formula & space group & system & functional & remark & result \\
\hline
tetragonal Ag3Zn2F7 & I4/mmm & at 8 GPa & r2SCAN meta-GGA & doubtful & directionally averaged hole effective mass (harmonic mean) 3.511 m_e \\
trigonal Pb5MgSe3Te3 & P3m1 & under biaxial strain of -1.5% in the (11-20) plane & DFT-LDA & - & calculated band gap E_g 0.35 eV \\